DFT results

## β-Si3N4(0001) with 6.0 NH2 and 6.0 NH per nm², surface N atom (bonded to 2 H and Si, and to Hf of the adsorbate; donating an H bond to N; 0.2 Å above the adsorbate-free surface's top heavy atom) beside the adsorbed product of the step N-Hf(NMe2)3* + N2H4 → N-Hf(NMe2)2(NHNH2)* + HNMe2 (earlier: Hf(NMe2)4 binds at N-H and loses NMe2 as HNMe2), coverage 0.67 per nm²
r²SCAN ΔSCF on r²SCAN+rVV10 geometries results
remark: its lab check passed, but had no case like this; the product may have lower forms
N 1s core-level binding energy (CLBE, from the surface's pre-adsorption vacuum level, aligned to one measured peak): 402.23 eV
EB(N 1s) − EB(substrate N 1s): 1.81 eV
N 1s initial-state shift vs. the substrate line: 1.18 eV
screening component of the substrate-referenced nitrogen 1s binding-energy shift: 0.63 eV

## SiO₂ (amorphous, 4.1 surface OH per nm²), N atom (in C7H11NZr; bonded to 2 C and Zr; accepting an H bond from O) of the adsorbed product of the step O-H* + O-Zr(C5H5)(NMe2)2* → (O)2Zr(C5H5)(NMe2)* + HNMe2 (earlier: ZrCp(NMe2)3 binds at O-H and loses NMe2 as HNMe2), adsorbed at an areal density of 0.69/nm²
PBEsol ΔSCF on r²SCAN+rVV10 geometries results
remark: its lab check passed, but had no case like this; one small patch, and a learned potential made the glass; the surface is metastable, as it has a lower form; the product may have lower forms
N 1s core-level binding energy (CLBE, from the surface's pre-adsorption vacuum level, aligned to one measured peak): 404.01 eV